At the r2SCAN+rVV10 level, indium arsenide (110) on top of zirconium trisulfide (001), coincidence cell 2 shows a work of separation of 0.233 J/m², a shortest distance across of 3.35 Å and an interface dipole of 0.0408 eV.

According to r2SCAN+rVV10, Fm-3m Cu(111) on R-3m NaTlO2(10-14) has a shortest distance across of 1.88 Å and an interface dipole of 1.03 eV.